Simulation summary

Crystal, Symmetry, System, Theory, Remark, Result
Zr2HfC3, Immm, -, DFT-r2SCAN, -, density of electronic states g(E) within roughly 0.2 eV on either side of the Fermi level 0.128 states/eV per atom; directionally averaged bare plasma frequency 3.335 eV; orientation-averaged ρλ product 30.87 10⁻¹⁶ Ω m²
tetragonal GaZnLa₂, "P4/mmm, No. 123", -, PBEsol+SOC, -, density of electronic states g(E) within roughly 0.2 eV on either side of the Fermi level 1.066 states/eV per atom; mean carrier speed at the Fermi energy 2.788 10⁵ m/s
monoclinic BiScS₂, "C2/c, No. 15", -1.6% [010] uniaxial strain, DFT-r2SCAN, -, density of electronic states g(E) within roughly 0.2 eV on either side of the Fermi level 0.118 states/eV per atom; σ_uniaxial (tensile > 0) -1.169 GPa
L12 TaCo3, Pm-3m, -, DFT-HSE06, -, density of electronic states g(E) within roughly 0.2 eV on either side of the Fermi level 0.340 states/eV per atom; mean carrier speed at the Fermi energy 4.508 10⁵ m/s
SrPd2In, P63/mmc, -1% uniaxial strain along [11-20], HSEsol, -, density of electronic states g(E) within roughly 0.2 eV on either side of the Fermi level 0.366 states/eV per atom; strain-induced change in total energy 1.021 meV atom⁻¹; σ_uniaxial (tensile > 0) -1.322 GPa
orthorhombic Zn₃V, "Cmcm, No. 63", -, PBEsol+SOC, -, density of electronic states g(E) within roughly 0.2 eV on either side of the Fermi level 0.603 states/eV per atom; largest local spin magnetic moment μ_spin 0.668 Bohr magnetons; highest atom-resolved orbital moment m_L in absolute value 0.013 Bohr magnetons
tetragonal AlHfSe, "P4/nmm, No. 129", -, HISS, -, density of electronic states g(E) within roughly 0.2 eV on either side of the Fermi level 0.235 states/eV per atom
L12 TiPt3, Pm-3m, -, r2SCAN+rVV10, doubtful, density of electronic states g(E) within roughly 0.2 eV on either side of the Fermi level 0.380 states/eV per atom
rhombohedral InNi₃Zn₂, "R3̄m, No. 166", -, DFT (LDA), -, density of electronic states g(E) within roughly 0.2 eV on either side of the Fermi level 0.831 states/eV per atom
WB4, P63/mmc, -, sX-LDA, -, density of electronic states g(E) within roughly 0.2 eV on either side of the Fermi level 0.106 states/eV per atom
tetragonal GaMgP, "P4/nmm, No. 129", -, DFT (LDA), -, density of electronic states g(E) within roughly 0.2 eV on either side of the Fermi level 0.371 states/eV per atom; c11 73.11 GPa; c12 111.0 GPa; c13 26.85 GPa; c33 106.7 GPa; c44 33.35 GPa
monoclinic GaZnZr, "C2/m, No. 12", at the lattice parameters of ZrAuGa, BEEF-vdW, -, density of electronic states g(E) within roughly 0.2 eV on either side of the Fermi level 0.402 states/eV per atom